Calculated properties

As2 Nb1 O10 Ta1 in P4mm, #99 | SevenNet-0 (machine-learned potential) (remark: doubtful: the cell and its end members may not have kept one structure) | mixing enthalpy with respect to P4/nmm NbAsO5 and P4/nmm TaAsO5 1.934 meV per atom